## Mn3Co intermetallic [#63]
r2SCAN results
average QTAIM atomic volume of Mn: 12.5 Å³
average QTAIM atomic volume of Co: 13.9 Å³

## zirconium nickel silicide (Zr2Ni14Si3) [#166]
r2SCAN results
average QTAIM atomic volume of Zr: 13.3 Å³
average QTAIM atomic volume of Ni: 11.7 Å³
average QTAIM atomic volume of Si: 10.5 Å³

## cesium silver bromide (Cs3Ag2Br6) [#139]
r2SCAN+rVV10 results
average QTAIM atomic volume of Cs: 38.6 Å³
average QTAIM atomic volume of Ag: 20.5 Å³
average QTAIM atomic volume of Br: 38.3 Å³

## ScTaCoRu intermetallic [#216]
r2SCAN results
average QTAIM atomic volume of Sc: 9.5 Å³
average QTAIM atomic volume of Ta: 15.4 Å³
average QTAIM atomic volume of Co: 15.4 Å³
average QTAIM atomic volume of Ru: 21.4 Å³

## BaCa12 intermetallic [#139]
r2SCAN results
average QTAIM atomic volume of Ba: 43.0 Å³
average QTAIM atomic volume of Ca: 39.0 Å³

## Mg6In5Bi intermetallic [#71]
r2SCAN results
average QTAIM atomic volume of Mg: 8.5 Å³
average QTAIM atomic volume of In: 37.4 Å³
average QTAIM atomic volume of Bi: 43.3 Å³

## zirconium vanadium gallium nitride (Zr2V4Ga3N3) [#15]
r2SCAN results
average QTAIM atomic volume of Zr: 13.8 Å³
average QTAIM atomic volume of V: 9.8 Å³
average QTAIM atomic volume of Ga: 18.4 Å³
average QTAIM atomic volume of N: 10.4 Å³

## Sc6Zn5Sn intermetallic [#65]
r2SCAN results
average QTAIM atomic volume of Sc: 12.5 Å³
average QTAIM atomic volume of Zn: 24.4 Å³
average QTAIM atomic volume of Sn: 32.9 Å³

## ZnGa8Al5 intermetallic [#82]
r2SCAN results
average QTAIM atomic volume of Zn: 17.9 Å³
average QTAIM atomic volume of Ga: 21.2 Å³
average QTAIM atomic volume of Al: 13.4 Å³

## La6Co2In intermetallic [#12]
r2SCAN results
average QTAIM atomic volume of La: 27.7 Å³
average QTAIM atomic volume of Co: 22.7 Å³
average QTAIM atomic volume of In: 44.2 Å³

## monoclinic CuF2 [#14]
r2SCAN results
average QTAIM atomic volume of Cu: 9.3 Å³
average QTAIM atomic volume of F: 12.6 Å³

## yttrium rhodium germanide (Y2Rh3Ge) [#194]
r2SCAN results
average QTAIM atomic volume of Y: 14.7 Å³
average QTAIM atomic volume of Rh: 20.1 Å³
average QTAIM atomic volume of Ge: 16.2 Å³

## strontium actinium aluminum oxide (Sr2AcAlO5) [#140]
r2SCAN results
average QTAIM atomic volume of Sr: 15.4 Å³
average QTAIM atomic volume of Al: 3.4 Å³
average QTAIM atomic volume of Ac: 21.4 Å³
average QTAIM atomic volume of O: 14.8 Å³

## La2RuAuC [P4/mmm]
r2SCAN results
average QTAIM atomic volume of La: 21.8 Å³
average QTAIM atomic volume of Ru: 23.3 Å³
average QTAIM atomic volume of Au: 31.3 Å³
average QTAIM atomic volume of C: 12.7 Å³

## Pd8Cu2Sn [C2/m]
r2SCAN results
average QTAIM atomic volume of Pd: 15.6 Å³
average QTAIM atomic volume of Cu: 11.4 Å³
average QTAIM atomic volume of Sn: 14.8 Å³

## Ti2ICl5 [Amm2]
r2SCAN+U+rVV10 results
average QTAIM atomic volume of Ti: 9.5 Å³
average QTAIM atomic volume of I: 43.9 Å³
average QTAIM atomic volume of Cl: 30.8 Å³

## cobalt indium arsenide (CoInAs) [#31]
r2SCAN results
average QTAIM atomic volume of Co: 13.4 Å³
average QTAIM atomic volume of In: 22.3 Å³
average QTAIM atomic volume of As: 21.2 Å³

## lead cobalt protactinium sulfide (Pb2CoPaS5) [#36]
r2SCAN results
average QTAIM atomic volume of Pb: 24.5 Å³
average QTAIM atomic volume of Co: 13.3 Å³
average QTAIM atomic volume of Pa: 18.6 Å³
average QTAIM atomic volume of S: 26.7 Å³

## strontium zinc oxide (Sr3ZnO4) [#65]
r2SCAN results
average QTAIM atomic volume of Sr: 16.2 Å³
average QTAIM atomic volume of Zn: 12.7 Å³
average QTAIM atomic volume of O: 15.8 Å³

## strontium molybdenum manganese phosphide (SrMoMnP2) [#119]
r2SCAN results
average QTAIM atomic volume of Sr: 19.0 Å³
average QTAIM atomic volume of Mo: 16.7 Å³
average QTAIM atomic volume of Mn: 12.2 Å³
average QTAIM atomic volume of P: 24.2 Å³

## cesium sodium neptunium oxide (CsNa2NpO5) [#71]
r2SCAN results
average QTAIM atomic volume of Cs: 33.1 Å³
average QTAIM atomic volume of Na: 9.0 Å³
average QTAIM atomic volume of Np: 13.1 Å³
average QTAIM atomic volume of O: 16.6 Å³

## Sc2Ti4Ge3C3 [#15]
r2SCAN results
average QTAIM atomic volume of Sc: 10.2 Å³
average QTAIM atomic volume of Ti: 9.4 Å³
average QTAIM atomic volume of Ge: 23.3 Å³
average QTAIM atomic volume of C: 14.3 Å³

## VCr2Mn intermetallic [#71]
r2SCAN results
average QTAIM atomic volume of V: 11.6 Å³
average QTAIM atomic volume of Cr: 13.4 Å³
average QTAIM atomic volume of Mn: 14.4 Å³

## K4HgP2 [R-3m]
r2SCAN+rVV10 results
average QTAIM atomic volume of K: 25.4 Å³
average QTAIM atomic volume of Hg: 42.1 Å³
average QTAIM atomic volume of P: 48.2 Å³

## Ba2Co2P2N [C2/m]
r2SCAN results
average QTAIM atomic volume of Ba: 24.9 Å³
average QTAIM atomic volume of Co: 12.3 Å³
average QTAIM atomic volume of P: 24.0 Å³
average QTAIM atomic volume of N: 13.4 Å³

## In4AtBr3 [#65]
r2SCAN+rVV10 results
average QTAIM atomic volume of In: 31.7 Å³
average QTAIM atomic volume of At: 51.0 Å³
average QTAIM atomic volume of Br: 39.3 Å³

## ScP2S6 [#146]
r2SCAN+rVV10 results
average QTAIM atomic volume of Sc: 10.3 Å³
average QTAIM atomic volume of P: 10.8 Å³
average QTAIM atomic volume of S: 28.6 Å³

## Cd2VCl6 [R-3]
r2SCAN+U+rVV10 results
average QTAIM atomic volume of Cd: 16.3 Å³
average QTAIM atomic volume of V: 11.2 Å³
average QTAIM atomic volume of Cl: 28.2 Å³

## RuO2F2 [#92]
r2SCAN results
average QTAIM atomic volume of Ru: 9.1 Å³
average QTAIM atomic volume of O: 11.8 Å³
average QTAIM atomic volume of F: 13.4 Å³

## Zr6CrIn2 intermetallic [#189]
r2SCAN results
average QTAIM atomic volume of Zr: 19.6 Å³
average QTAIM atomic volume of Cr: 23.1 Å³
average QTAIM atomic volume of In: 29.9 Å³

## Ca2PdAl3 intermetallic [#194]
r2SCAN results
average QTAIM atomic volume of Ca: 14.0 Å³
average QTAIM atomic volume of Pd: 30.9 Å³
average QTAIM atomic volume of Al: 20.5 Å³

## RhSbAs [#14]
r2SCAN results
average QTAIM atomic volume of Rh: 17.4 Å³
average QTAIM atomic volume of Sb: 22.4 Å³
average QTAIM atomic volume of As: 19.4 Å³